Computed values

one extra H2O molecule (intact or dissociated into two OH groups) in low-density a-InGaZnO4 (4.75 g/cm³) (charge 0, as two hydroxyls, with O bonded to Zn at 2.08 Å, Zn at 2.13 Å, Zn at 2.16 Å, and O bonded to Zn at 1.99 Å, In at 2.12 Å) was studied in r2SCAN meta-GGA (remark: a learned potential made the glass), where its highest harmonic wavenumber of the defect's atoms, with the host held equals 3714 cm-1 and its mean Bader charge of that O equals -1.26 e.